the CO2/Mo(111) adsorption system was studied in optB88-vdW//rev-vdW-DF2 (remark: the same calculation in rev-vdW-DF2 missed its lab check on binding energies), where its harmonic free energy of adsorption at 10 Pa (200 °C) equals -0.87 eV, its harmonic free energy of adsorption at 10 Pa (300 °C) equals -0.63 eV and its harmonic free energy of adsorption at 10 Pa (400 °C) equals -0.39 eV. Br(ads) on tetragonal MoSi2(112), Si-terminated was studied in RPBE//rev-vdW-DF2 (remark: the same calculation in rev-vdW-DF2 missed its lab check on binding energies), where its harmonic free energy of adsorption at 10 Pa (200 °C) equals -1.92 eV, its harmonic free energy of adsorption at 10 Pa (300 °C) equals -1.72 eV and its harmonic free energy of adsorption at 10 Pa (400 °C) equals -1.52 eV.